DFT results

Zn3Hg2SeTe4 [Imm2], biaxially strained by -3% in the (001) plane by DFT-PBE => computed electronic band gap 0.00 eV
GaIn2Sb3 [I-4m2] by DFT (r2SCAN) => average volume per atom 33.1 Å3/atom
O3-MoLiO2 by RPBE+SOC => computed electronic band gap 0.00 eV
AgAuRh2 [P2/m] by MACE-MPA-0 (machine-learned potential) => minimum optical phonon frequency ω_min at the Γ point (imaginary modes negative) 59.74 cm^-1